Rh2CuSn (I4/mmm) / rVV10 / electronic density of states near the Fermi level (within about 0.4 eV): 0.481 states/eV per atom